According to HSE06, a defect pair of Hf substituting for Si and Sn substituting for Si in alpha-quartz silica (charge +1, spin 1/2, about C1 symmetry, nucleus: Si with 4 O at 1.61 to 1.62 Å, 4.74 Å from the atom with the most spin) (remark: the isotropic part lacks core polarization) has a principal ²⁹Si hyperfine value (smallest in size) of 0.45 MHz, a principal ²⁹Si hyperfine value (middle in size) of 0.73 MHz and a principal ²⁹Si hyperfine value (largest in size) of 0.75 MHz. According to HSE06, Bi on Si's site in beta-Si3N4 (space group P63/m) (charge -2, spin 1/2, about Cs symmetry, nucleus: Si with 4 N at 1.67 to 1.78 Å, 3.46 Å from the atom with the most spin, mean of 2 alike) (remark: the isotropic part lacks core polarization) has a principal ²⁹Si hyperfine value (smallest in size) of -0.67 MHz, a principal ²⁹Si hyperfine value (middle in size) of 2.55 MHz and a principal ²⁹Si hyperfine value (largest in size) of 3.24 MHz. At the HSE06 level, a defect pair of a Si-on-C antisite defect and Ti substituting for Si in 4H-silicon carbide (space group P6$_3$mc) (4H polytype, charge +1, spin 1/2, on the quasi-cubic site of C and the quasi-cubic site of Si, about C3v symmetry, nucleus: Si with 4 C at 1.88 to 2.00 Å, 6.66 Å from the atom with the most spin) (remark: the isotropic part lacks core polarization) shows a principal ²⁹Si hyperfine value (smallest in size) of -14.2 MHz, a principal ²⁹Si hyperfine value (middle in size) of -14.2 MHz and a principal ²⁹Si hyperfine value (largest in size) of -22.3 MHz. At the HSE06 level, a defect pair of a substitutional Pt atom and a substitutional Se atom in c-silicon (charge 0, spin 1, about C3v symmetry, nucleus: Si with 3 Si at 2.34 to 2.36 Å and 1 Se at 2.42 Å, 3.92 Å from the atom with the most spin, mean of 3 alike) (remark: the ground state is unsure; sensitive to the k-mesh; rough, as it's sensitive to the k-mesh; the isotropic part lacks core polarization) shows a principal ²⁹Si hyperfine value (smallest in size) of -3.40 MHz, a principal ²⁹Si hyperfine value (middle in size) of -3.43 MHz and a principal ²⁹Si hyperfine value (largest in size) of -5.92 MHz. At the HSE06 level, interstitial W in zinc-blende SiGe (space group F-43m) (an ordered alloy, charge +1, spin 1/2, about C3v symmetry, nucleus: Si with 4 Ge at 2.40 to 2.41 Å, 6.04 Å from the atom with the most spin, mean of 3 alike) (remark: sensitive to the k-mesh; the isotropic part lacks core polarization) shows a principal ²⁹Si hyperfine value (smallest in size) of -5.00 MHz, a principal ²⁹Si hyperfine value (middle in size) of -5.01 MHz and a principal ²⁹Si hyperfine value (largest in size) of -8.13 MHz. According to HSE06, a defect pair of Si substituting for Al and an interstitial H atom in θ-alumina (space group C2/m) (charge +1, spin 1/2, on the Al site with 4 O at a mean 1.77 Å, about C1 symmetry, nucleus: Si with 4 O at 1.66 to 1.70 Å, part of the defect, 1.92 Å from the atom with the most spin) (remark: this charge is never the stable one; the isotropic part lacks core polarization) has a principal ²⁹Si hyperfine value (smallest in size) of -14.1 MHz, a principal ²⁹Si hyperfine value (middle in size) of -14.2 MHz and a principal ²⁹Si hyperfine value (largest in size) of -45.0 MHz. At the HSE06 level, a defect pair of Ge substituting for Al and Si substituting for Al in 2H-aluminum nitride (charge -1, spin 1/2, about Cs symmetry, nucleus: Si with 4 N at 1.68 to 1.81 Å, part of the defect, 3.47 Å from the atom with the most spin) (remark: this charge is never the stable one; the isotropic part lacks core polarization) shows a principal ²⁹Si hyperfine value (smallest in size) of -1.54 MHz, a principal ²⁹Si hyperfine value (middle in size) of 1.69 MHz and a principal ²⁹Si hyperfine value (largest in size) of 2.18 MHz. At the HSE06 level, Ni substituting for Si in sinoite (disilicon dinitride oxide) (charge +1, spin 5/2, about C1 symmetry, nucleus: Si with 1 O at 1.61 Å and 3 N at 1.70 to 1.75 Å, 3.06 Å from the atom with the most spin) (remark: the isotropic part lacks core polarization) shows a principal ²⁹Si hyperfine value (smallest in size) of 3.60 MHz, a principal ²⁹Si hyperfine value (middle in size) of 4.29 MHz and a principal ²⁹Si hyperfine value (largest in size) of 4.55 MHz. According to HSE06, B on Si's site next to Ti on Hf's site in HfSiO4 (space group I41/amd) (charge 0, spin 1/2, about Cs symmetry, nucleus: Si with 4 O at 1.62 to 1.64 Å, 3.14 Å from the atom with the most spin) (remark: a lower, rearranged state exists; the isotropic part lacks core polarization) has a principal ²⁹Si hyperfine value (smallest in size) of 0.63 MHz, a principal ²⁹Si hyperfine value (middle in size) of 1.71 MHz and a principal ²⁹Si hyperfine value (largest in size) of 1.98 MHz. At the HSE06 level, a defect pair of Si substituting for Zr and a native O interstitial in monoclinic zirconia (space group P2$_1$/c) (charge +1, spin 1/2, about C1 symmetry, nucleus: Si with 6 O at 1.73 to 1.87 Å, part of the defect, 1.85 Å from the atom with the most spin) (remark: the isotropic part lacks core polarization) shows a principal ²⁹Si hyperfine value (smallest in size) of 15.1 MHz, a principal ²⁹Si hyperfine value (middle in size) of 16.2 MHz and a principal ²⁹Si hyperfine value (largest in size) of 16.5 MHz.